DFT results

InOsHf2 (space group #123) / DFT (PBEsol) / bulk modulus B0 135 GPa
KZnN3O6 (space group R3) / DFT (PBEsol) / calculated density 3.036 g/cm^3 / mean distance to the closest neighbouring atom 1.485 Å / lattice parameter along the a axis 7.331 Å / c 8.549 Å / mean distance between the zinc site and the 9 closest atoms 2.397 Å
NbAg3SeTe3 (space group #160) / DFT (PBEsol) / θD^el 152.8 K
Cu2Au8Mn (space group #12), +0.75% biaxial strain in the (100) plane / DFT (PBEsol) / net magnetic moment μ 0.4 μB/atom
VPbS3 (space group #36), spins ferromagnetic / HSE06 hybrid DFT / maximum site-projected spin moment 1.101 Bohr magnetons
Al3GaInSb5 (space group #8), -0.8% biaxial strain in the (001) plane / GAM (remark: doubtful: the gap is so narrow that the bands may be inverted) / hole conductivity effective mass (directional harmonic mean) 0.064 m0
TiCo4Al3 (space group P4/mmm), +1.2% biaxial strain in the (110) plane / PET-OMat-S (machine-learned potential) / volume 12 Å³/atom
gittinsite (ZrCaSi2O7) / r2SCAN meta-GGA / formation energy -3.4 eV atom⁻¹
Ni3Pd2Co2 (space group #8) / r2SCAN+rVV10 / DOS within ~0.2 eV of EF 0.865 states/eV per atom / spin polarisation in the vicinity of the Fermi level -69.33 % / maximum site-projected spin moment 2.141 Bohr magnetons
W2MoRh (space group R-3m) / MACE-MPA-0 (machine-learned potential) / volume 16 Å³/atom
AlCo3Nb2 (space group #123), +4.5% biaxial strain in the (110) plane / MACE-MPA-0 (machine-learned potential) / volume 14 Å³/atom
CaLa2O4 (space group Fd-3m) / HSE06 hybrid DFT / calculated VBM–CBM gap 5.3 eV